Simulation summary

Formula	Case	Theory	Remark	Enthalpy of mixing from the two-dimensional end members In₅GaTe₃Se₃ and Al₅GaTe₃Se₃ of the same structure type [meV per atom]
Al₄GaInSe₃Te₃	2D sheet	LDA	doubtful: it includes the strain energy of another functional's geometry	-5.434